First-principles data

Formula & Symmetry & Case & Functional & Remark & Result \\
\hline
ordered Cd$_{0.5}$Zn$_{0.5}$GeAs$_{2}$ & I-4 & - & r2SCAN & without LO-TO splitting & highest optical phonon frequency at Γ 267 cm⁻¹ \\
Nb$_{3}$WO$_{8}$ & Pm-3m & +0.8% uniaxial strain along [111] & PBEsol & - & DOS near E$_{F}$ (about ±0.4 eV) 1.041 states/eV per atom; ΔE vs. the undeformed cell 0.194 meV per atom; longitudinal stress in uniaxial tension (+) or compression (−) 1.009 GPa \\